{"formula": "MnCo2Pd", "sg": "Pmm2, #25", "case": "on the lattice of MnCo2Ni", "xc": "PBE", "mean nearest-neighbour distance [Å]": 2.375, "average of the 12 shortest interatomic distances from the Pd site [Å]": 2.545}
{"formula": "BiCu3S3", "sg": "R-3, #148", "case": "+1.6% biaxial strain in the (0001) plane, other dimensions held", "xc": "PBEsol", "mean nearest-neighbour distance [Å]": 2.404, "shortest Bi nearest-neighbour distance [Å]": 2.854, "maximum first-shell Bi–neighbour separation r_max [Å]": 2.857}
{"formula": "Ge3Si3N8", "sg": "Imm2, #44", "case": "+3% biaxial strain in the (001) plane, other dimensions held", "xc": "r2SCAN", "mean nearest-neighbour distance [Å]": 1.888, "shortest N nearest-neighbour distance [Å]": 1.828, "maximum first-shell N–neighbour separation r_max [Å]": 2.030}
{"formula": "GeSi2N4", "sg": "P2_1/m, #11", "case": "+2% uniaxial strain along [010], other dimensions held", "xc": "PBEsol", "mean nearest-neighbour distance [Å]": 1.757, "shortest Ge nearest-neighbour distance [Å]": 1.833, "maximum first-shell Ge–neighbour separation r_max [Å]": 1.858}
{"formula": "Sc3GaN4", "sg": "P3m1", "case": "on the lattice of In3GaN4", "xc": "PBEsol", "mean nearest-neighbour distance [Å]": 2.078, "average of the 4 shortest interatomic distances from the Sc site [Å]": 2.126}
{"formula": "ScCd", "sg": "Pm-3m", "case": "on the lattice of ScRu", "xc": "PBEsol", "mean nearest-neighbour distance [Å]": 2.744, "average of the 8 shortest interatomic distances from the Cd site [Å]": 2.744}
{"formula": "EuZn2Ge2", "sg": "P4/nmm", "case": "+4.5% biaxial strain in the (110) plane, other dimensions held", "xc": "PBEsol", "mean nearest-neighbour distance [Å]": 2.705, "shortest Eu nearest-neighbour distance [Å]": 3.255, "maximum first-shell Eu–neighbour separation r_max [Å]": 3.490}
{"formula": "TiNbO4", "sg": "Cmmm", "case": "+4.5% shear strain between [001] and [010]", "xc": "PBEsol", "mean nearest-neighbour distance [Å]": 1.984, "shortest Ti nearest-neighbour distance [Å]": 1.971, "maximum first-shell Ti–neighbour separation r_max [Å]": 1.992}
{"formula": "TiMo2ReS8", "sg": "P3m1", "case": "+3% biaxial strain in the (0001) plane, other dimensions held", "xc": "PBE+D3(BJ)", "mean nearest-neighbour distance [Å]": 2.421, "shortest Re nearest-neighbour distance [Å]": 2.390, "maximum first-shell Re–neighbour separation r_max [Å]": 2.400}
{"formula": "antimony(III) selenide", "case": "free-standing 2D crystal, +2% biaxial strain in its plane", "xc": "PBEsol", "mean nearest-neighbour distance [Å]": 2.688, "thickness d from the bottommost to the topmost atom [Å]": 5.807, "shortest Sb nearest-neighbour distance [Å]": 2.602, "maximum first-shell Sb–neighbour separation r_max [Å]": 3.034}
{"formula": "WVSe2Te2", "sg": "P-6m2, #187", "case": "on the lattice of WMoSe2Te2", "xc": "rev-vdW-DF2", "mean nearest-neighbour distance [Å]": 2.623, "average of the 6 shortest interatomic distances from the V site [Å]": 2.675}
{"formula": "K2SbNbO6", "sg": "Pm, #6", "case": "+3% shear strain between [100] and [010]", "xc": "r2SCAN", "mean nearest-neighbour distance [Å]": 2.110, "shortest Sb nearest-neighbour distance [Å]": 1.977, "maximum first-shell Sb–neighbour separation r_max [Å]": 2.004}
{"formula": "Ce2Pt2CdPb", "sg": "Cm, #8", "case": "+4.5% biaxial strain in the (001) plane, other dimensions held", "xc": "PBE", "mean nearest-neighbour distance [Å]": 2.870, "shortest Ce nearest-neighbour distance [Å]": 2.810, "maximum first-shell Ce–neighbour separation r_max [Å]": 3.050}
{"formula": "Mg5In", "sg": "R32, #155", "case": "on the lattice of Mg5Au", "xc": "PBEsol", "mean nearest-neighbour distance [Å]": 3.009, "average of the 12 shortest interatomic distances from the In site [Å]": 3.035}
{"formula": "Mn2AsPSe6", "case": "free-standing 2D crystal, on the lattice of Mn2AsPS6", "xc": "PBEsol", "mean nearest-neighbour distance [Å]": 2.376, "thickness d from the bottommost to the topmost atom [Å]": 4.133, "average distance from the Se site to its first coordination shell [Å]": 2.403}
{"formula": "NbRuCoAl", "sg": "P4mm, #99", "case": "+2% uniaxial strain along [001], other dimensions held", "xc": "PBEsol", "mean nearest-neighbour distance [Å]": 2.600, "shortest Ru nearest-neighbour distance [Å]": 2.627, "maximum first-shell Ru–neighbour separation r_max [Å]": 3.060}